Calculated properties

Compound & System & Functional & Remark & Final-state relaxation contribution to the Be 1s BE shift (reference: Be on the B sublattice at charge -1) [eV] \\
\hline
cubic BN & C–Be complex (C_{N}–Be_{B}), charge 0, atom: Be with 3 N at 1.59 Å and 1 C at 2.04 Å, part of the defect & r²SCAN ΔSCF & such values missed their lab check, which had only other elements; functionals differ on Be's initial-state shifts; less sure, as charge may have moved towards the hole & -0.20 \\